Computed values

| crystal | space group | functional | density of states within about 0.4 eV of the Fermi level [states/eV per atom] |
|---|---|---|---|
| Ti2FeIr2CuGa2 | I-4 | optPBE-vdW | 0.403 |
| BaZn2 | Imma | r2SCAN+SOC | 0.636 |